compound  space group  case  method  remark  result
Mo2Co  Fm-3m  P = 2.5 GPa  GGA-PBEsol  not the ground state  density of states within about 0.2 eV of the Fermi level 1.347 states/eV per atom; mean Fermi velocity 3.264 10⁵ m/s
HfMoCN  P3m1  -  DFT-LDA  -  density of states within about 0.2 eV of the Fermi level 0.352 states/eV per atom; mean Fermi velocity 3.594 10⁵ m/s
HfSiC2  P3m1  -  GGA-PBEsol  -  volume 13 Å³/atom
AlBN2  P3m1  -  GGA-PBE  -  volume 8 Å³/atom
TiSiO4  C2  -1% (001) biaxial strain  rigid-ion Morse (force field)  -  energy relative to the unstrained cell 1.025 meV/atom; mean in-plane stress, positive in tension -0.778 GPa
W4S3Se5  Cm  +1.5% (100) biaxial strain  GFN1-xTB (tight binding)  -  volume 19 Å³/atom
MnCoPdPt  Pmm2  -  r²SCAN  not the ground state  volume 14 Å³/atom
Ca2HfZrO6  P4/mmm  -  GGA-PBEsol  without LO-TO splitting  highest zone-center phonon frequency 832 cm-1